Formula, Symmetry, Theory, Result
Al3Rh, "Pm-3m, no. 221", GGA-PBEsol, elastic constant C44 53.01 GPa; Poisson's ratio (Hill average) 0.341; longitudinal speed of sound in a polycrystal 6.367 km/s; transverse speed of sound in a polycrystal 3.127 km/s; elastic Debye temperature 431.9 K
ZnCuAuHf, "F-43m, no. 216", GGA-PBEsol, elastic constant C44 50.67 GPa; Poisson's ratio (Hill average) 0.424
Bi4Mg5Ca, "P-3m1, no. 164", GGA-PBEsol, elastic constant C44 17.67 GPa; Poisson's ratio (Hill average) 0.296; longitudinal speed of sound in a polycrystal 3.312 km/s; transverse speed of sound in a polycrystal 1.783 km/s; elastic Debye temperature 194.1 K
TaNb3C2P2, P3m1, PET-MAD-S 1.6 (machine-learned potential), elastic constant C44 163.6 GPa; Poisson's ratio (Hill average) 0.255; longitudinal speed of sound in a polycrystal 6.662 km/s; transverse speed of sound in a polycrystal 3.820 km/s; elastic Debye temperature 528.6 K
SnPbY2O6, "R-3, no. 148", PET-MAD-S 1.6 (machine-learned potential), elastic constant C44 40.90 GPa; Poisson's ratio (Hill average) 0.307; longitudinal speed of sound in a polycrystal 5.333 km/s; transverse speed of sound in a polycrystal 2.813 km/s; elastic Debye temperature 376.2 K
SrAl2O4, Fd-3m, GGA-PBEsol, elastic constant C44 64.91 GPa; Poisson's ratio (Hill average) 0.400
Zr2TiVN4, P3m1, PET-OMat-S (machine-learned potential), elastic constant C44 61.80 GPa; Poisson's ratio (Hill average) 0.310; longitudinal speed of sound in a polycrystal 7.621 km/s; transverse speed of sound in a polycrystal 4.001 km/s; elastic Debye temperature 605.9 K
ZnHg2Be3S6, "P3m1, no. 156", PET-OMAD-S (machine-learned potential), elastic constant C44 32.22 GPa; Poisson's ratio (Hill average) 0.293; longitudinal speed of sound in a polycrystal 4.816 km/s; transverse speed of sound in a polycrystal 2.605 km/s; elastic Debye temperature 328.4 K